DFT results

PBE+D4 predicts that LaSbN2Cl2 in Pmm2, #25 has a mean atomic volume of 22 A^3/atom.
SevenNet-l3i5 (machine-learned potential) predicts that LiCa2LaTi4O12 in I4/mmm, #139 has a mean atomic volume of 12 A^3/atom.
DFT (PBEsol) predicts that Bi2RuVO6 in P4/mmm, #123 has a density of states within about 0.2 eV of the Fermi energy of 0.620 states/eV per atom, a spin polarization near the Fermi level of 55.85 % and a max. atomic spin moment ms of 0.998 Bohr magnetons.
DFT (PBE) gives Al2PAs in R3m, #160 (at p = 1.5 GPa) a length of lattice vector a of 3.946 Å, a c lattice constant of 19.34 Å, a density of 3.054 g/cm^3, an average nearest-neighbor distance ⟨dNN⟩ of 2.395 Å, a shortest P nearest-neighbour distance of 2.372 Å and a maximum distance from P to its first-shell neighbors of 2.398 Å.
DFT (PBEsol) predicts that D022 VPd3 in I4/mmm, #139 (fixed TaPd3 cell) has a density of states within about 0.2 eV of the Fermi energy of 0.880 states/eV per atom, an average Fermi velocity of 2.865 10⁵ m/s, a spin polarization near the Fermi level of 34.85 %, a max. atomic spin moment ms of 0.641 Bohr magnetons, a Drude plasma energy ħω_p averaged over directions of 4.015 eV and an ab-plane unscreened plasma frequency of 4.292 eV.
DFT (PBE) predicts that fluorite CdF2 in Fm-3m (on the lattice of CaF2) has an effective mass of electrons of 0.38 mₑ. Measurements on unstrained CdF2 (Fm-3m) find an electron mass of 0.4 m_e.
rVV10 predicts that WZrSe4 in P3m1, #156 has a mean atomic volume of 24 A^3/atom.
DFT (PBE) predicts that In3GaP2As2 in Cm, #8 (biaxially strained by +1.6% in the (010) plane) has a maximum distance from As to its first-shell neighbors of 2.694 Å and a perpendicular strain ε⊥ along the (010) normal of -0.943 %.
HSE06@PBE gives AgZn2InS4 in I-42m, #121 a theoretical direct gap Eg,dir of 2.157 eV.
optB88-vdW predicts that LiNbO3-type zinc metatitanate in R3c, #161 (under uniaxial strain of +1.5% in the [1-100] direction, other dimensions fixed) has a theoretical direct gap Eg,dir of 2.929 eV. Experimentally, unstrained ZnTiO3 (R-3) has a band gap of 3.06 eV.
rSCAN gives boron phosphide in Fmm2, #42 a density of states within about 0.2 eV of the Fermi energy of 0.020 states/eV per atom.
DFT-LDA predicts that a two-dimensional (2D) nanosheet of tungsten ditelluride has an ionization energy of 4.8 eV.